Simulation summary

LDA (VWN) run on MgZnSiAl2 (space group I4mm), +1% uniaxial strain along [110] finished: calculated bandgap energy = 0.00 eV
DFT (r2SCAN) run on InNi2Ti2 (space group P4/mbm) finished: D(E) averaged from about 0.2 eV below to about 0.2 eV above EF = 0.551 states/eV per atom